Relaxed structures from a DFT study of CH3CH(CH3)NH adsorbed on Co/Si-terminated CoSi2(110)

They can include metastable forms and reference structures, such as a clean host or a free molecule. Learned potentials proposed many of the starting structures, and made any amorphous part.

A slab (C3Co30H8NSi60), relaxed in rev-vdW-DF2 with the first 54 atoms held:
102
Lattice="11.3475 0 0 -3.7825 10.6985 0 0 0 25" pbc="T T F"
Co 0 0 6
Si 6.935 0.446 6
Si 9.456 1.337 6
Co 5.043 1.783 6
Si 0.63 2.229 6
Si 3.152 3.12 6
Co -1.261 3.566 6
Si 5.674 4.012 6
Si 8.195 4.904 6
Co 3.783 5.349 6
Si -0.63 5.795 6
Si 1.891 6.687 6
Co -2.522 7.132 6
Si 4.413 7.578 6
Si 6.935 8.47 6
Co 2.522 8.915 6
Si -1.891 9.361 6
Si 0.63 10.253 6
Si 1.261 0.446 7.891
Co 8.195 0.892 7.891
Si 3.783 1.337 7.891
Si 6.304 2.229 7.891
Co 1.891 2.675 7.891
Si 8.826 3.12 7.891
Si 0 4.012 7.891
Co 6.935 4.458 7.891
Si 2.522 4.904 7.891
Si 5.043 5.795 7.891
Co 0.63 6.241 7.891
Si 7.565 6.687 7.891
Si -1.261 7.578 7.891
Co 5.674 8.024 7.891
Si 1.261 8.47 7.891
Si 3.782 9.361 7.891
Co -0.63 9.807 7.891
Si 6.304 10.253 7.891
Co 0 0 9.783
Si 6.935 0.446 9.783
Si 9.456 1.337 9.783
Co 5.043 1.783 9.783
Si 0.63 2.229 9.783
Si 3.152 3.12 9.783
Co -1.261 3.566 9.783
Si 5.674 4.012 9.783
Si 8.195 4.904 9.783
Co 3.783 5.349 9.783
Si -0.63 5.795 9.783
Si 1.891 6.687 9.783
Co -2.522 7.132 9.783
Si 4.413 7.578 9.783
Si 6.935 8.47 9.783
Co 2.522 8.915 9.783
Si -1.891 9.361 9.783
Si 0.63 10.253 9.783
Co 1.856 2.688 11.626
Co 6.935 4.452 11.617
Co 0.639 6.239 11.619
Co -0.616 9.808 11.614
Si 1.276 0.453 11.669
Si 3.766 1.355 11.689
Si 6.277 2.245 11.7
Si 8.844 3.146 11.712
Si -0.046 4.02 11.738
Si 2.531 4.899 11.698
Si 5.029 5.766 11.709
Si 7.581 6.691 11.688
Si -1.261 7.574 11.695
Co 5.665 8 11.659
Si 1.267 8.463 11.692
Si 3.776 9.351 11.687
Si 6.319 10.21 11.657
Co 8.219 0.911 11.762
Si 6.787 0.395 13.442
Si 9.567 1.291 13.539
Si 8.093 4.974 13.527
Si -0.573 5.819 13.535
Si 4.379 7.557 13.513
Si 6.974 8.494 13.517
Si -1.856 9.357 13.53
Co -3.738 10.697 13.506
Co 4.993 1.809 13.568
Si 0.646 2.259 13.58
Si 3.048 3.096 13.567
Si 5.727 4.029 13.571
Co 3.781 5.31 13.578
Si 1.86 6.634 13.555
Co -2.506 7.128 13.573
Co 2.495 8.884 13.564
Si 0.577 10.243 13.559
Co 10.013 3.667 13.665
N 9.122 2.335 14.942
H 8.112 2.53 15.01
H -0.62 1.827 16.169
C 9.676 2.129 16.311
H 8.988 0.065 16.431
H -1.144 4.222 16.576
C 8.916 1.002 17.006
H 7.849 1.258 17.114
C 9.628 3.438 17.091
H 8.589 3.789 17.201
H 9.327 0.825 18.01
H 10.051 3.297 18.096

A slab (C3Co30H8NSi60), relaxed in rev-vdW-DF2 with the first 54 atoms held:
102
Lattice="11.3475 0 0 -3.7825 10.6985 0 0 0 25" pbc="T T F"
Co 0 0 6
Si 6.935 0.446 6
Si 9.456 1.337 6
Co 5.043 1.783 6
Si 0.63 2.229 6
Si 3.152 3.12 6
Co -1.261 3.566 6
Si 5.674 4.012 6
Si 8.195 4.904 6
Co 3.783 5.349 6
Si -0.63 5.795 6
Si 1.891 6.687 6
Co -2.522 7.132 6
Si 4.413 7.578 6
Si 6.935 8.47 6
Co 2.522 8.915 6
Si -1.891 9.361 6
Si 0.63 10.253 6
Si 1.261 0.446 7.891
Co 8.195 0.892 7.891
Si 3.783 1.337 7.891
Si 6.304 2.229 7.891
Co 1.891 2.675 7.891
Si 8.826 3.12 7.891
Si 0 4.012 7.891
Co 6.935 4.458 7.891
Si 2.522 4.904 7.891
Si 5.043 5.795 7.891
Co 0.63 6.241 7.891
Si 7.565 6.687 7.891
Si -1.261 7.578 7.891
Co 5.674 8.024 7.891
Si 1.261 8.47 7.891
Si 3.782 9.361 7.891
Co -0.63 9.807 7.891
Si 6.304 10.253 7.891
Co 0 0 9.783
Si 6.935 0.446 9.783
Si 9.456 1.337 9.783
Co 5.043 1.783 9.783
Si 0.63 2.229 9.783
Si 3.152 3.12 9.783
Co -1.261 3.566 9.783
Si 5.674 4.012 9.783
Si 8.195 4.904 9.783
Co 3.783 5.349 9.783
Si -0.63 5.795 9.783
Si 1.891 6.687 9.783
Co -2.522 7.132 9.783
Si 4.413 7.578 9.783
Si 6.935 8.47 9.783
Co 2.522 8.915 9.783
Si -1.891 9.361 9.783
Si 0.63 10.253 9.783
Co 8.187 0.898 11.638
Co 1.888 2.682 11.631
Co 6.934 4.456 11.635
Co 0.633 6.235 11.632
Co 5.682 8.018 11.638
Si 1.257 0.46 11.701
Si 3.775 1.345 11.698
Si 6.302 2.228 11.679
Si 8.838 3.125 11.698
Si -0.011 4.008 11.707
Si 2.532 4.909 11.707
Si 5.031 5.789 11.697
Si 7.564 6.685 11.675
Si -1.258 7.569 11.702
Si 1.267 8.459 11.706
Si 3.79 9.367 11.677
Co -0.63 9.805 11.678
Si 6.298 10.248 11.679
Co 11.301 0.01 13.533
Si 9.426 1.343 13.534
Co 5.067 1.814 13.532
Si 0.65 2.23 13.543
Si 3.138 3.105 13.543
Si 5.682 4.033 13.535
Si 8.183 4.875 13.537
Si -0.618 5.813 13.546
Si 1.871 6.689 13.546
Co 8.791 7.093 13.529
Si 4.447 7.57 13.535
Co 2.578 8.907 13.532
Si -1.947 9.348 13.515
Si 0.68 10.273 13.518
Si 6.941 0.449 13.579
Co 10.086 3.563 13.58
Co 3.783 5.352 13.58
Si 6.93 8.463 13.579
N -0.599 9.706 14.854
H -0.276 8.78 15.186
H 2.566 0.839 15.64
C -0.898 10.564 16.051
H 4.947 0.532 16.292
H -2.957 9.871 16.25
C 4.149 0.053 16.88
C -2.041 9.956 16.855
H -1.775 8.951 17.222
H 0.743 9.784 17.251
H 3.935 0.693 17.748
H -2.265 10.591 17.724

A slab (C3Co30H8NSi60), relaxed in rev-vdW-DF2 with the first 54 atoms held:
102
Lattice="11.3475 0 0 -3.7825 10.6985 0 0 0 25" pbc="T T F"
Co 0 0 6
Si 6.935 0.446 6
Si 9.456 1.337 6
Co 5.043 1.783 6
Si 0.63 2.229 6
Si 3.152 3.12 6
Co -1.261 3.566 6
Si 5.674 4.012 6
Si 8.195 4.904 6
Co 3.783 5.349 6
Si -0.63 5.795 6
Si 1.891 6.687 6
Co -2.522 7.132 6
Si 4.413 7.578 6
Si 6.935 8.47 6
Co 2.522 8.915 6
Si -1.891 9.361 6
Si 0.63 10.253 6
Si 1.261 0.446 7.891
Co 8.195 0.892 7.891
Si 3.783 1.337 7.891
Si 6.304 2.229 7.891
Co 1.891 2.675 7.891
Si 8.826 3.12 7.891
Si 0 4.012 7.891
Co 6.935 4.458 7.891
Si 2.522 4.904 7.891
Si 5.043 5.795 7.891
Co 0.63 6.241 7.891
Si 7.565 6.687 7.891
Si -1.261 7.578 7.891
Co 5.674 8.024 7.891
Si 1.261 8.47 7.891
Si 3.782 9.361 7.891
Co -0.63 9.807 7.891
Si 6.304 10.253 7.891
Co 0 0 9.783
Si 6.935 0.446 9.783
Si 9.456 1.337 9.783
Co 5.043 1.783 9.783
Si 0.63 2.229 9.783
Si 3.152 3.12 9.783
Co -1.261 3.566 9.783
Si 5.674 4.012 9.783
Si 8.195 4.904 9.783
Co 3.783 5.349 9.783
Si -0.63 5.795 9.783
Si 1.891 6.687 9.783
Co -2.522 7.132 9.783
Si 4.413 7.578 9.783
Si 6.935 8.47 9.783
Co 2.522 8.915 9.783
Si -1.891 9.361 9.783
Si 0.63 10.253 9.783
Co 8.201 0.888 11.619
Co 6.948 4.46 11.611
Co 5.638 8.039 11.622
Co -0.628 9.8 11.621
Si 1.246 0.418 11.707
Si 3.798 1.345 11.684
Si 6.304 2.226 11.695
Co 1.882 2.652 11.663
Si 8.83 3.112 11.69
Si -0.008 4.001 11.687
Si 2.536 4.863 11.658
Si 5.058 5.8 11.67
Si 7.548 6.705 11.69
Si -1.286 7.592 11.699
Si 1.28 8.491 11.711
Si 3.732 9.371 11.738
Si 6.312 10.25 11.698
Co 0.656 6.259 11.765
Si -0.78 5.738 13.441
Si 6.992 0.468 13.542
Si 0.59 2.205 13.509
Si 3.194 3.146 13.516
Si 5.712 4.016 13.533
Co 3.823 5.349 13.511
Si 0.537 10.337 13.515
Si 9.419 1.282 13.558
Co 5.06 1.786 13.571
Co 10.056 3.532 13.563
Si 8.137 4.893 13.56
Si 1.999 6.637 13.564
Co 8.777 7.157 13.568
Si 4.419 7.614 13.556
Si 6.83 8.445 13.567
Si -1.848 9.377 13.565
Co 7.561 10.66 13.577
Co 2.44 9.013 13.67
H 0.45 7.899 14.82
N 1.458 7.701 14.922
H 3.465 6.275 16.257
C 1.711 7.572 16.394
H 3.841 8.01 16.422
H 1.056 6.748 16.736
C 3.147 7.214 16.735
H 0.228 9.114 16.832
H 1.91 9.702 16.758
C 1.272 8.864 17.078
H 3.234 7.09 17.824
H 1.352 8.76 18.169

A slab (C3Co30H8NSi60), relaxed in rev-vdW-DF2 with the first 54 atoms held:
102
Lattice="11.3475 0 0 -3.7825 10.6985 0 0 0 25" pbc="T T F"
Co 0 0 6
Si 6.935 0.446 6
Si 9.456 1.337 6
Co 5.043 1.783 6
Si 0.63 2.229 6
Si 3.152 3.12 6
Co -1.261 3.566 6
Si 5.674 4.012 6
Si 8.195 4.904 6
Co 3.783 5.349 6
Si -0.63 5.795 6
Si 1.891 6.687 6
Co -2.522 7.132 6
Si 4.413 7.578 6
Si 6.935 8.47 6
Co 2.522 8.915 6
Si -1.891 9.361 6
Si 0.63 10.253 6
Si 1.261 0.446 7.891
Co 8.195 0.892 7.891
Si 3.783 1.337 7.891
Si 6.304 2.229 7.891
Co 1.891 2.675 7.891
Si 8.826 3.12 7.891
Si 0 4.012 7.891
Co 6.935 4.458 7.891
Si 2.522 4.904 7.891
Si 5.043 5.795 7.891
Co 0.63 6.241 7.891
Si 7.565 6.687 7.891
Si -1.261 7.578 7.891
Co 5.674 8.024 7.891
Si 1.261 8.47 7.891
Si 3.782 9.361 7.891
Co -0.63 9.807 7.891
Si 6.304 10.253 7.891
Co 0 0 9.783
Si 6.935 0.446 9.783
Si 9.456 1.337 9.783
Co 5.043 1.783 9.783
Si 0.63 2.229 9.783
Si 3.152 3.12 9.783
Co -1.261 3.566 9.783
Si 5.674 4.012 9.783
Si 8.195 4.904 9.783
Co 3.783 5.349 9.783
Si -0.63 5.795 9.783
Si 1.891 6.687 9.783
Co -2.522 7.132 9.783
Si 4.413 7.578 9.783
Si 6.935 8.47 9.783
Co 2.522 8.915 9.783
Si -1.891 9.361 9.783
Si 0.63 10.253 9.783
Co 8.207 0.886 11.625
Co 6.927 4.462 11.631
Co 5.669 8.017 11.622
Co -0.631 9.807 11.629
Si 1.254 0.439 11.711
Si 3.795 1.333 11.714
Si 6.319 2.232 11.675
Co 1.892 2.675 11.687
Si 8.822 3.114 11.682
Si -0.002 4.021 11.698
Si 2.515 4.907 11.694
Si 5.042 5.791 11.684
Co 0.625 6.253 11.652
Si 7.571 6.69 11.697
Si -1.28 7.583 11.703
Si 1.269 8.485 11.701
Si 3.773 9.357 11.698
Si 6.3 10.245 11.674
Co 5.128 1.765 13.532
Si 0.563 2.205 13.522
Si 3.218 3.139 13.528
Co 10.046 3.562 13.538
Si 8.158 4.902 13.545
Co 3.808 5.367 13.537
Si -0.669 5.784 13.503
Si 1.926 6.698 13.503
Si -1.877 9.373 13.544
Si 0.611 10.246 13.542
Co 7.515 10.637 13.529
Si 7.015 0.448 13.557
Si 9.435 1.31 13.599
Si 5.703 4.008 13.588
Co 8.809 7.138 13.578
Si 4.436 7.598 13.552
Si 6.88 8.425 13.554
Co 2.527 8.933 13.577
H 2.339 1.365 14.79
N 1.999 2.347 14.803
H 0.53 4.393 15.916
H 2.249 4.821 16.097
C 1.847 2.694 16.262
C 1.456 4.147 16.458
H 1.03 2.046 16.63
H 3.975 2.953 16.628
H 3.405 1.278 16.851
C 3.139 2.337 16.993
H 1.294 4.343 17.527
H 3.022 2.52 18.071

A slab (C3Co30H8NSi60), relaxed in rev-vdW-DF2 with the first 54 atoms held:
102
Lattice="11.3475 0 0 -3.7825 10.6985 0 0 0 25" pbc="T T F"
Co 0 0 6
Si 6.935 0.446 6
Si 9.456 1.337 6
Co 5.043 1.783 6
Si 0.63 2.229 6
Si 3.152 3.12 6
Co -1.261 3.566 6
Si 5.674 4.012 6
Si 8.195 4.904 6
Co 3.783 5.349 6
Si -0.63 5.795 6
Si 1.891 6.687 6
Co -2.522 7.132 6
Si 4.413 7.578 6
Si 6.935 8.47 6
Co 2.522 8.915 6
Si -1.891 9.361 6
Si 0.63 10.253 6
Si 1.261 0.446 7.891
Co 8.195 0.892 7.891
Si 3.783 1.337 7.891
Si 6.304 2.229 7.891
Co 1.891 2.675 7.891
Si 8.826 3.12 7.891
Si 0 4.012 7.891
Co 6.935 4.458 7.891
Si 2.522 4.904 7.891
Si 5.043 5.795 7.891
Co 0.63 6.241 7.891
Si 7.565 6.687 7.891
Si -1.261 7.578 7.891
Co 5.674 8.024 7.891
Si 1.261 8.47 7.891
Si 3.782 9.361 7.891
Co -0.63 9.807 7.891
Si 6.304 10.253 7.891
Co 0 0 9.783
Si 6.935 0.446 9.783
Si 9.456 1.337 9.783
Co 5.043 1.783 9.783
Si 0.63 2.229 9.783
Si 3.152 3.12 9.783
Co -1.261 3.566 9.783
Si 5.674 4.012 9.783
Si 8.195 4.904 9.783
Co 3.783 5.349 9.783
Si -0.63 5.795 9.783
Si 1.891 6.687 9.783
Co -2.522 7.132 9.783
Si 4.413 7.578 9.783
Si 6.935 8.47 9.783
Co 2.522 8.915 9.783
Si -1.891 9.361 9.783
Si 0.63 10.253 9.783
Co 8.159 0.906 11.62
Co 1.894 2.668 11.619
Co 6.941 4.454 11.62
Co 5.686 8.026 11.613
Si 1.236 0.462 11.698
Si 3.802 1.36 11.711
Si 6.254 2.239 11.738
Si 8.835 3.117 11.698
Si -0.014 3.984 11.709
Si 2.538 4.91 11.687
Si 5.042 5.791 11.696
Co 0.623 6.217 11.66
Si 7.568 6.679 11.689
Si -1.266 7.565 11.685
Si 1.276 8.428 11.659
Si 3.796 9.366 11.671
Si 6.285 10.27 11.688
Co -0.603 9.825 11.767
Si -2.049 9.303 13.431
Si 3.051 3.202 13.526
Si 5.73 4.034 13.54
Si -0.666 5.772 13.513
Si 1.928 6.709 13.52
Si 4.449 7.579 13.532
Co 2.562 8.914 13.513
Co 11.295 0.026 13.565
Si 6.942 0.478 13.554
Si 9.348 1.312 13.567
Si 0.68 2.245 13.57
Co 10.084 3.525 13.578
Si 8.163 4.848 13.556
Co 3.799 5.35 13.573
Co 8.796 7.097 13.56
Si 6.877 8.46 13.562
Si 0.741 10.203 13.567
Co 4.961 1.882 13.671
H 2.973 0.766 14.821
N 3.983 0.578 14.919
H 6.355 0.996 16.343
H 2.267 9.938 16.337
C 4.241 0.452 16.39
H -0.166 9.075 16.549
C 5.699 0.205 16.736
H -1.506 10.243 16.711
H 3.941 1.426 16.816
C -0.449 10.059 16.958
H 5.806 0.181 17.83
H -0.357 10.018 18.053
